Computed values

When B substituting for Si at the (211) twin boundary in C11b MoSi2 (substituting on the most compressed Si site, one solute atom per 0.85 nm²) is calculated with DFT (r2SCAN) (remark: not checked against measurements), the segregation energy from a substitutional site in bulk MoSi2 (negative if bound) is -1.09 eV.